First-principles data

Within DFT (r2SCAN), a S–B defect pair (S$_{\mathrm{C}}$–B$_{\mathrm{C}}$) in 4H-SiC (4H polytype, charge +1, on the C site with 4 Si at 1.89 Å and the C site with 4 Si at 1.88 to 1.90 Å, atom: S with 4 Si at 2.17 to 2.20 Å, part of the defect) is found to have a net Bader charge on S in the ground state of -1.60 e.

A vacancy–Re defect pair (V$_{\mathrm{S}}$–Re$_{\mathrm{Mo}}$) in 2H-MoS$_{2}$ (2H stacking, cell parameters taken from experiment, defect charge +1) was studied in DFT (r2SCAN), where its average Bader charge of 3 S atoms 2.5 Å from the defect center equals -0.57 e, its average Bader charge of 2 Mo atoms 2.5 Å from the defect center equals 1.15 e, its S Bader charge averaged over 2 atoms of the type with the lower signed value among 2 types 3.3 Å from the defect center equals -0.62 e, its mean net Bader charge of 2 sulfur atoms located 3.3 Å from the center of the defect (algebraically higher of 2 site types there) equals -0.54 e, its average Bader charge of 2 Mo atoms 3.4 Å from the defect center equals 1.26 e and its average Bader charge of 3 S atoms 4.0 Å from the defect center equals -0.61 e.